At the DFT (LDA) level, cubic rubidium uranium zirconium oxide (Rb<sub>2</sub>UZrO<sub>6</sub>) (Fm-3m) shows a mean atomic volume of 14.5 Å³/atom. At the r²SCAN+rVV10 level, triclinic Sr<sub>3</sub>Ru(CN)<sub>4</sub> (P1) shows a theoretical density of 3.79 g/cm^3, a decomposition energy ΔE<sub>d</sub> (compound minus competing phases) of 110 meV per atom and an energy of cohesion of 5.83 eV per atom.